DFT results

Sn$_{4}$AsTe$_{2}$S [P2/m, no. 10] by r2SCAN+rVV10 -> ρλ along the worst axis 24.1 ×10⁻¹⁶ Ω m²
Hf4Rh3Zn [I4/mmm] by r2SCAN -> ρλ along the worst axis 17.4 ×10⁻¹⁶ Ω m²